Simulation summary

Formula	Symmetry	Case	Theory	Remark	Result	experiment
N6NbTa5	Imm2	(001) biaxial strain, ε = -0.8%	PET-OMat-S (machine-learned potential)	-	elastic strain energy 2.819 meV atom⁻¹; ⟨σ∥⟩ (tension positive) -4.923 GPa	-
Cl4PbSn	-	sheet, uniaxial ε = +1% along the shortest lattice translation	PBEsol	-	elastic strain energy 0.052 meV atom⁻¹; uniaxial stress (tension positive) 0.159 N/m	-
YLaSi2O7	C2	-	LDA	doubtful: it includes the strain energy of another functional's geometry	ΔEf -3.59 eV atom⁻¹	-
ordered GaSe0.75S0.25	-	sheet	PBEsol	doubtful	electron affinity 3.84 eV	-
LaO6Ti2Y	P-3m1	-	MACE-MPA-0 (machine-learned potential)	-	G_Hill 45.78 GPa; Young's modulus (Voigt–Reuss–Hill average) 124.4 GPa; second-order elastic constant C11 180.3 GPa; second-order elastic constant C12 116.1 GPa; second-order elastic constant C13 127.6 GPa; second-order elastic constant C33 236.0 GPa	-
fluorite-type scandium(II) hydride	-	-	PBEsol	-	mean density of states in a window of roughly ±0.2 eV centred on EF 0.234 states/eV per atom; ⟨vF⟩ 5.662 10⁵ m/s	-
TaAs	I41md	-	LDA	-	a-axis length 3.409 Å; cell parameter along the c axis 11.54 Å; mass per unit volume 12.68 g/cc; average nearest-neighbor distance 2.581 Å; smallest first-neighbour distance of tantalum 2.581 Å; distance from Ta to its farthest first-shell neighbor 2.589 Å	a = 3.435, c = 11.641 Å (body-centered tetragonal)
Se2Te4Ti3	P3m1	-	PBE+D3(BJ)	-	a-axis length 3.622 Å; cell parameter along the c axis 18.75 Å; mass per unit volume 6.329 g/cc; average nearest-neighbor distance 2.655 Å	-